Formula, Symmetry, measured, Method, Result
tetragonal Ba₈PdBi₅, I-4, -, r2SCAN+rVV10, elastic stiffness C16 2.9 GPa
triclinic C₁₂H₁₂Cl₃FN₄O₃S, P1, -, r2SCAN+rVV10, distance to the convex hull 248 meV per atom; cohesive energy 4.69 eV atom⁻¹; ρ 1.74 g cm⁻³
orthorhombic Ca₂NiCuGa, Imm2, -, r2SCAN, Vzz at the Ca nucleus -2.30 ×10²¹ V/m²; EFG asymmetry (Ca) 0.72; Ca quadrupolar coupling constant CQ (absolute value) 2.27 MHz; highest ν_NQR(Ca) 0.460 MHz; Vzz at the Ni nucleus 2.13 ×10²¹ V/m²; EFG asymmetry (Ni) 0.89
Cu3GeO2(PO4)2, P21/m, -, HSE06, computed lowest direct bandgap 4.23 eV
tetragonal Rb₄FeSbCl₁₂, P4/mmm, -, r2SCAN+U+rVV10, Sb 5p electron count per atom (filled states) 2.2; Cl 3p electron count per atom (filled states) 5.5; occupied Cl 3p band center relative to the valence band maximum -2.09 eV
hexagonal SmPdPb, P-62m, -, r2SCAN, Pb 6p electron count per atom (filled states) 2.8; DOS-weighted average of E − EF over occupied Pb 6p states -2.59 eV
tetragonal La₄NiAg₃, P4/mmm, -, r2SCAN, Vzz at the Ni nucleus 0.36 ×10²¹ V/m²; EFG asymmetry (Ni) 0.00; Ni quadrupolar coupling constant CQ (absolute value) 1.41 MHz; highest ν_NQR(Ni) 0.703 MHz
orthorhombic Zn₂Ti₂SnO₇, Cmc2₁, -, r2SCAN, nearest-neighbour Ti–O distance 1.77 angstrom; nearest-neighbour Zn–O distance 1.94 angstrom; nearest-neighbour Sn–O distance 2.17 angstrom
SrV2O(PO4)2, Pnma, -, r2SCAN+U, mean-field critical temperature 112 K; Curie–Weiss temperature 109 K; width of the magnon spectrum 49 meV; quadratic spin-wave dispersion coefficient 7.3 meV Å²; exchange stiffness constant Aex 0.07 pJ/m
Tl2HgSnTe4, I-42m, -, r2SCAN shifted to the HSE06 gap with spin–orbit coupling, "computed onset energy in excess of the band gap Eg 0.48 eV; E_onset (direct absorption, α = 10/μm) 1.41 eV; 589 nm absorption coefficient due to k-conserving transitions 28 per μm; theoretical maximum power conversion efficiency of a 0.5 μm thick solar cell from direct absorption 7.1 %"
monoclinic KPuV₂O₈, C2/m, -, r2SCAN+U, depth of the other spin channel's band edge below the valence band maximum 0.41 eV; opposite-spin conduction band edge above the CBM 0.58 eV
orthorhombic MgInGa₂, Pmmn, -, r2SCAN, density of electronic states at εF 0.38 per eV per atom
orthorhombic GdY₂Pd₃In₃, Amm2, -, r2SCAN, bulk resistivity times mean free path along the axis where the product is largest 26.4 ×10⁻¹⁶ Ω m²; transport spin polarization 1 %
hexagonal LaPd₂Al, P6₃/mmc, -, r2SCAN, R at λ = 450 nm 38 %; R at λ = 550 nm 43 %; R at λ = 633 nm 50 %; R at λ = 650 nm 52 %
CsPa2F11, Ibam, -, r2SCAN, heat of formation -3.93 eV atom⁻¹
monoclinic ThSe₂I₂, C2/m, -, r2SCAN+rVV10, computed lowest direct bandgap 2.06 eV; computed band-gap energy (incl. SOC) 1.98 eV
orthorhombic La₂Au, Cmc2₁, -, r2SCAN, magnetization M 0.00 μB/atom
monoclinic TiCoSi, P2₁/m, -, r2SCAN, titanium 3d density of states at the Fermi energy per eV per titanium atom 0.50; cobalt 3d density of states at the Fermi energy per eV per cobalt atom 0.51; silicon 3p density of states at the Fermi energy per eV per silicon atom 0.11
PtAuZn2, Pmm2, -, r2SCAN, interband ε2 at 3 eV 8.7; interband ε2 at 5 eV 5.9
orthorhombic CuPdO₂, Pmmm, -, r2SCAN+U, interband ε2 at 0.5 eV 0.18; interband ε2 at 0.75 eV 0.48; interband ε2 at 1 eV 2.1; interband ε2 at 1.25 eV 1.7; interband ε2 at 1.5 eV 9.9; interband ε2 at 2 eV 9.6
triclinic C₁₆H₂₀Br₄CdN₆O₈, P-1, -, r2SCAN+rVV10, density of states effective mass of holes 6.7 m₀; effective DOS Nv (T = 300 K) 4.4e+20 per cm³; energy offset between the first and second valence bands 0.01 eV
cubic Cs₄Ca₃InCl₁₂, Im-3m, -, r2SCAN+rVV10, me* 2.80 m₀
orthorhombic Sc₃IrZn, Cmcm, -, r2SCAN, heat of formation -0.62 eV atom⁻¹
monoclinic CsUCl₅, C2/c, -, r2SCAN+U, nearest-neighbour U–Cl distance 2.57 angstrom; nearest-neighbour Cs–Cl distance 3.50 angstrom
rhombohedral CaY₂MgAu₄, R-3m, -, r2SCAN, lightness (L*) 74; a* 17; CIE b* 5; C* value in CIELAB color space 17
hexagonal Zr₃NiPdAuAl₃, P-6, -, r2SCAN, elastic stiffness C11 214 GPa; elastic stiffness C12 91.8 GPa; elastic stiffness C13 131 GPa; elastic stiffness C33 176 GPa; elastic stiffness C44 91.2 GPa
"CaMn2O4-type manganese(II,III) oxide", -, "bulk modulus 166.6 GPa (marokite type, powder, isothermal, high-pressure phase, extrapolated to zero pressure, K' assumed 4, diamond anvil cell XRD)", r2SCAN+U, compression modulus 159 GPa
Ba2Te3, I41/amd, -, r2SCAN+rVV10, mean Ba Bader volume 28.0 Å^3; mean Te Bader volume 43.5 Å^3
monoclinic SrGeV₂O₈, C2/m, -, r2SCAN, pressure derivative of the band gap 27.7 meV/GPa; computed bandgap volume deformation potential αV -1.58 eV; computed V(∂Eg^dir/∂V) -0.39 eV; inverse volume compressibility 56.9 GPa
tetragonal ScIrIn₅, P4/mmm, -, r2SCAN, compression modulus 87 GPa
trigonal LiZnVF₆, P321, -, r2SCAN+U, m(V) 1.53 μB
rhombohedral Sc₄MgPdGa₂, R-3m, -, r2SCAN, average net Bader charge per Sc atom 1.41 e; average net Bader charge per Mg atom 1.18 e; average net Bader charge per Pd atom -1.96 e; average net Bader charge per Ga atom -2.42 e